With HSE03, we obtain for Ag2Au2Sn3 [Amm2, No. 38] (on the lattice of Ni2Ag2Sn3) a calculated band gap of 0.00 eV.
With SCAN+rVV10, we obtain for C4Te6 [P2_1/c, No. 14] (at 2 GPa) (remark: doubtful: the gap is so narrow that the bands may be crossed or inverted) a calculated band gap of 0.14 eV.
With r2SCAN, we obtain for In2N5Sc3 [R3m, No. 160] a calculated band gap of 1.38 eV.
With PBEsol+D3(BJ), we obtain for AlCu2Ga5La2 [Amm2, No. 38] a calculated band gap of 0.00 eV.
With PBEsol, we obtain for Al5As2Sb3 [R-3m, No. 166] (+2% uniaxial strain along [0001], other dimensions held) a calculated band gap of 0.00 eV.
Calculations on Ag2Se3Si [Cc, No. 9] (on the lattice of Ag2SiS3) with B1WC yield a calculated band gap of 2.15 eV.
Calculations on monoclinic benzene (C6H6) (+3% biaxial strain in the (001) plane) with HSE06+D3 yield a calculated band gap of 5.35 eV.
With HSE06, we obtain for Co7Cr3 [C2/m, No. 12] a calculated band gap of 0.00 eV.
Calculations on Nb7Ru [Im-3m, No. 229] (+3% uniaxial strain along [001]) with HISS yield a calculated band gap of 0.00 eV.
Calculations on Ag2ZnCl4 [Fmm2] with HSE06 yield a calculated band gap of 3.84 eV.
With PBEsol, we obtain for Co2InZr [Fm-3m, No. 225] a calculated band gap of 0.00 eV.
Calculations on AlGaMgSSe2Te [P1, No. 1] with r2SCAN yield a calculated band gap of 2.45 eV.